Calculated properties

Formula & Symmetry & Method & Remark & Energy of mixing from Pd2SeS3 and Pd2SeTe3 in the P21 structure [meV/atom] \\
\hline
Pd2SeTeS2 & P1 & r2SCAN+rVV10 & doubtful: it includes the strain energy of another functional's geometry & 29.45 \\